{"compound": "single Zn adatom on H-terminated Si(111) (one H per surface Si atom)", "method": "transition-state theory on PBEsol", "remark": "the same calculation in r2SCAN+rVV10 missed its lab check on barriers; the prefactor is assumed, and may be tenfold off; only a scale, as the barrier is under 3 kT", "rate constant k_hop(25 °C) per path, easiest direction [s⁻¹]": 2.7e+12, "rate constant k_hop(100 °C) per path, easiest direction [s⁻¹]": 4e+12, "rate constant k_hop(250 °C) per path, easiest direction [s⁻¹]": 6.8e+12, "rate constant k_hop(400 °C) per path, easiest direction [s⁻¹]": 9.8e+12}